Computed values

| Compound | Case | Method | Remark | Result |
|---|---|---|---|---|
| aminated monoclinic HfO2(001), with 3.8 bridging NH2 and 3.8 bridging OH per nm², then modified (added HF: 0.9 per nm²) | recoil ejection of F from the surface, 1.06 nm² slab at 0 K, F launched along the outward normal from 1.60 Å below the top atom, 2 bonds to substrate Hf | HSE06 on r2SCAN geometries | not checked against measurements | energy cost of removing a neutral fluorine atom with all atomic positions fixed 7.19 eV |
| Ge(100)-(2×1), with one H on each dimer atom | recoil ejection of Ge from the surface, kick along the outward normal to the Ge atom, which has 4 Ge-Ge bonds to the surface and lies 2.72 Å below the highest atom, 1.28 nm² cell at 0 K | HSE06 on r2SCAN geometries | the same calculation in r2SCAN missed its lab check on differences between elements' cohesive energies | energy cost of removing a neutral germanium atom with all atomic positions fixed 7.74 eV |
| O/TiN(100) at a coverage of 11.2 atoms/nm² on the initially bare surface | recoil ejection of O from the surface, O knocked outward at 0° to the surface normal, no atom higher, 2 O-Ti bonds to the substrate, 0.71 nm² supercell at 0 K | r2SCAN+rVV10 on r2SCAN geometries | not checked against measurements | energy cost of removing a neutral oxygen atom with all atomic positions fixed 8.69 eV |
| monolayer of MoS2, then modified (S replaced by 2 O: 11.5 per nm²) | recoil ejection of MoO4 from the surface, kick along the outward normal to the group MoO4 as a whole with ligands that it shared with its neighbours, which has 2 Mo-O and 3 O-Mo bonds to the surface and whose Mo lies 1.85 Å below the highest atom, 1.40 nm² cell at 0 K | r2SCAN+rVV10 on r2SCAN geometries | not checked against measurements | frozen-fragment dissociation energy for loss of neutral MoO4 16.58 eV |
| (100) face of silicon, 2×1 reconstructed and covered with one hydrogen per dimer atom, after 1.7 hydrogen atoms per square nanometer are swapped for iodine | recoil ejection of I from the surface, T = 0 K, cell area A = 1.18 nm², outward recoil ⊥ surface, outermost I bound to 1 surface Si | RPBE on r2SCAN geometries | the same calculation in r2SCAN missed its lab check on differences between elements' cohesive energies | energy cost of removing a neutral iodine atom with all atomic positions fixed 2.79 eV |
| reconstructed, unterminated β-Ga2O3(010) slab | recoil ejection of O from the surface, 1.37 nm² slab at 0 K, O launched along the outward normal from 1.53 Å below the top atom, 3 bonds to substrate Ga | r2SCAN+rVV10 on r2SCAN geometries | not checked against measurements | energy cost of removing a neutral oxygen atom with all atomic positions fixed 7.22 eV |
| mixed OH/H2O-terminated GaN(0001), 3:1 OH:H2O over the top Ga atoms | recoil ejection of Ga(OH) from the surface, T = 0 K, supercell area 1.05 nm², outward normal recoil of the whole Ga(OH) species, with its Ga atom 2.34 Å deeper than the topmost atom and 3 Ga–N bonds to the surface | HSE06 on r2SCAN geometries | not checked against measurements | frozen-fragment dissociation energy for loss of neutral Ga(OH) 7.30 eV |
| initially bare W(110), then modified (added F: 1.2 per nm²) | recoil ejection of WF from the surface, kick along the outward normal to the group WF as a whole with ligands that it shared with its neighbours, which has 10 W-W and 1 F-W bonds to the surface and whose W lies 1.62 Å below the highest atom, 0.85 nm² cell at 0 K | RPBE on r2SCAN geometries | the same calculation in r2SCAN missed its lab check on differences between elements' cohesive energies | frozen-fragment dissociation energy for loss of neutral WF 9.20 eV |
| mixed NH2/NH3-terminated AlN(0001), 3:1 NH2:NH3 over the top Al atoms | recoil ejection of Al(NH3) from the surface, T = 0 K, supercell area 1.00 nm², outward normal recoil of the whole Al(NH3) species, with its Al atom 2.54 Å deeper than the topmost atom and 3 Al–N bonds to the surface | RPBE on r2SCAN geometries | not checked against measurements | frozen-fragment dissociation energy for loss of neutral Al(NH3) 12.12 eV |
| Si0.5Ge0.5(100)-(2×1), with one H on each dimer atom, then modified (H replaced by F: 4.9 per nm²) | recoil ejection of Ge from the surface, kick along the outward normal to the Ge atom, which has 2 Ge-Si and 1 Ge-Ge bonds to the surface and lies 2.62 Å below the highest atom, 1.22 nm² cell at 0 K | PBEsol on r2SCAN geometries | not checked against measurements | energy cost of removing a neutral germanium atom with all atomic positions fixed 5.81 eV |
| clean Mo(110) + 14.3 H/nm² | recoil ejection of Mo from the surface, 0 K, 0.84 nm² cell, Mo kicked outward along the normal, 10 Mo-Mo and 3 Mo-H bonds to the surface, 1.08 Å below the topmost atom | r2SCAN+rVV10 on r2SCAN geometries | the same calculation in r2SCAN missed its lab check on differences between elements' cohesive energies | energy cost of removing a neutral molybdenum atom with all atomic positions fixed 8.27 eV |
| initially bare wurtzite ZnO(10-10), then modified (O replaced by 2 Cl: 0.7 per nm²) | recoil ejection of ZnCl from the surface, kick along the outward normal to the group ZnCl as a whole with ligands that it shared with its neighbours, which has 2 Zn-O, 1 Zn-Cl and 1 Cl-Zn bonds to the surface and whose Zn lies 1.71 Å below the highest atom, 1.34 nm² cell at 0 K | r2SCAN+rVV10 on r2SCAN geometries | not checked against measurements | frozen-fragment dissociation energy for loss of neutral ZnCl 6.26 eV |
| initially bare diamond(100), with symmetric dimers (2×1), then modified (added F: 2.0 per nm²) | recoil ejection of F from the surface, kick along the outward normal to the F atom, which has 1 F-C bond to the surface and is outermost, 1.01 nm² cell at 0 K | HSE06 on r2SCAN geometries | the same calculation in r2SCAN missed its lab check on differences between elements' cohesive energies | energy cost of removing a neutral fluorine atom with all atomic positions fixed 5.06 eV |
| free-OH-terminated a-SiO2, reconstructed, then dosed with HCl at 2.8 nm⁻² | recoil ejection of HCl from the surface, HCl kicked as a whole along the outward surface normal, no covalent bonds to the surface, Cl 1.35 Å below the highest atom, 1.45 nm² cell, 0 K | PBEsol on r2SCAN geometries | not checked against measurements; a learned potential made the glass | frozen-fragment dissociation energy for loss of neutral HCl 0.76 eV |
| (0001) face of β-Si3N4 with 6.0 × 10¹⁴ NH2/cm² and 6.0 × 10¹⁴ NH/cm² | recoil ejection of N from the surface, 1.50 nm² slab at 0 K, N launched along the outward normal from 2.10 Å below the top atom, 3 bonds to substrate Si | r2SCAN+rVV10 on r2SCAN geometries | not checked against measurements | energy cost of removing a neutral nitrogen atom with all atomic positions fixed 11.67 eV |
| 4H-SiC(0001), with one OH on each top Si atom | recoil ejection of C from the surface, 0.98 nm² slab at 0 K, C launched along the outward normal from 2.67 Å below the top atom, 4 bonds to substrate Si | RPBE on r2SCAN geometries | not checked against measurements | energy cost of removing a neutral carbon atom with all atomic positions fixed 12.66 eV |
| bare cubic TaN(100) | recoil ejection of N from the surface, kick 25° from the outward normal at a random open azimuth to the outermost N, which has 5 N-Ta bonds to the surface, 0.77 nm² cell at 0 K | RPBE on r2SCAN geometries | not checked against measurements | energy cost of removing a neutral nitrogen atom with all atomic positions fixed 7.07 eV |
| clean Al(111) + 10.9 Cl/nm² | recoil ejection of AlCl2 from the surface, T = 0 K, supercell area 0.83 nm², outward normal recoil of the whole AlCl2 species, with its Al atom 1.96 Å deeper than the topmost atom and 2 Al–Cl bonds to the surface | r2SCAN+rVV10 on r2SCAN geometries | the same calculation in r2SCAN missed its lab check on differences between elements' cohesive energies | frozen-fragment dissociation energy for loss of neutral AlCl2 3.93 eV |
| clean Ir(100) surface | recoil ejection of Ir from the surface, kick along the outward normal to the outermost Ir, 8 Ir-Ir bonds to the surface, 1.18 nm² cell at 0 K | DFT (r2SCAN) | this method missed its lab check on differences between elements' cohesive energies | energy cost of removing a neutral iridium atom with all atomic positions fixed 7.97 eV |
| clean Ru(0001) + 1.3 Cl/nm² | recoil ejection of RuCl from the surface, kick along the outward normal to the group fragment of 1 Ru and 1 Cl as a whole with ligands that it shared with its neighbours, which has 9 Ru-Ru and 2 Cl-Ru bonds to the surface and whose Ru lies 1.95 Å below the highest atom, 0.76 nm² cell at 0 K | PBEsol on r2SCAN geometries | the same calculation in r2SCAN missed its lab check on differences between elements' cohesive energies | frozen-atom removal energy (to take neutral fragment of 1 Ru and 1 Cl far away with every atom frozen) 10.28 eV |
| clean Cu(111) + 6.1 F/nm² | recoil ejection of Cu from the surface, 0 K, 0.66 nm² cell, Cu kicked outward along the normal, 9 Cu-Cu and 1 Cu-F bonds to the surface, 1.44 Å below the topmost atom | PBEsol on r2SCAN geometries | the same calculation in r2SCAN missed its lab check on differences between elements' cohesive energies | energy cost of removing a neutral copper atom with all atomic positions fixed 4.75 eV |